ordered Hf0.25Zr0.75Zn2 (space group P3m1, no. 156), neutral Zr vacancy (next to 1 Hf, 12 Zn and 3 Zr), 36-atom cell by HSE06 → density of states within about 0.4 eV of the Fermi energy 0.683 states/eV per atom
Ba2Pd6SiAs (space group R-3m), (10-10) surface, 7.7 Å film by HSE06 → electron affinity 3.26 eV